First-principles data

When Mn substituting for Al at the Σ3 (112)[1-10] symmetric tilt grain boundary in CsCl-type NiAl (one solute atom per 0.80 nm²) is calculated with r²SCAN (remark: not checked against measurements), the Rice-Wang ΔW_sep per solute, most favorable free-surface site on either side of the fracture (< 0 embrittling) is 0.02 eV, the change in work of separation per unit area (solute at its most stable site on either fracture surface) is 0.00 J/m² and the free surface segregation energy E_seg (bulk NiAl substitutional reference, solute in its lowest-energy site on either fracture surface, exothermic negative) is -0.14 eV.

When C11b MoSi2 with Ni substituted on Si sites at the (112)[1-10] symmetric tilt grain boundary (0.82 nm² per solute atom) is calculated with RPBE (remark: not checked against measurements), the Rice-Wang ΔW_sep per solute, most favorable free-surface site on either side of the fracture (< 0 embrittling) is 0.42 eV.

When Cl in place of Ni at the Σ3 (111)[1-10] symmetric tilt boundary of CaF2-structure NiSi2 (0.88 nm² per solute atom) is calculated with PBEsol (remark: not checked against measurements), the Rice-Wang ΔW_sep per solute, most favorable free-surface site on either side of the fracture (< 0 embrittling) is -2.06 eV.

When Cu at the Mo(110)/TiN(111) coincidence interface with Ti-terminated TiN (area per solute 0.98 nm², supercell with 14:13 surface cells, rotation angle 0.8°, in-plane strains in TiN of 0.2% and -2.7%) is calculated with PBEsol (remark: the same calculation in r2SCAN missed its lab check; an idealized interface, with no sites tried inside the TiN), the Rice-Wang change in work of separation per solute atom, solute on the TiN fracture surface (negative if embrittling) is -0.41 eV.

We ran r²SCAN on Co segregated at the Σ9 (221)[1-10] symmetric tilt grain boundary in fcc Cu (0.77 nm² per solute atom) (remark: only its sign was checked against measurements) and found that its Rice-Wang ΔW_sep per solute, most favorable free-surface site on either side of the fracture (< 0 embrittling) is 0.00 eV and its change in work of separation per unit area (solute at its most stable site on either fracture surface) is 0.00 J/m².

We ran RPBE on ruthenium at the coincidence-lattice interface of copper (111) with the nitrogen-terminated (111) face of TiN (area per solute 0.66 nm², supercell with 4:3 surface cells, rotation angle 30°, in-plane strains in TiN of -2.4% and -2.4%) (remark: the same calculation in r2SCAN missed its lab check; an idealized interface, with no sites tried inside the TiN; the two sides sheared, so it depends on the coverage) and found that its Rice-Wang change in work of separation per solute atom, solute on the TiN fracture surface (negative if embrittling) is 0.28 eV.

When C substituting for Si at the coincidence interface of Si-terminated CoSi2(111) with Ru(0001) (one solute atom per 0.86 nm², matched at 7:13 surface cells, rotated by 5.2°, Ru strained by 2% and 2%) is calculated with PBEsol (remark: the same calculation in r2SCAN missed its lab check; an idealized interface, with no sites tried inside the Ru; the conductor would break within itself first), the change in Griffith work of interfacial separation per solute atom (Rice-Wang, negative if embrittling), solute on the ruthenium fracture surface is -0.43 eV.

We ran PBEsol on P at the Ir/SiO2 coincidence phase boundary, (111) plane of Ir against the O-terminated (0001) plane of α-quartz SiO2 (area per solute 0.83 nm², supercell with 13:4 surface cells, rotation angle 13.9°, in-plane strains in SiO2 of -0.4% and -0.4%) (remark: the same calculation in r2SCAN missed its lab check; an idealized interface, with no sites tried inside the SiO2; the partner has distorted; the fracture surfaces are metastable; the bare oxygen-rich face may have a lower form) and found that its change in Griffith work of interfacial separation per solute atom (Rice-Wang, negative if embrittling), solute on the iridium fracture surface is 0.12 eV.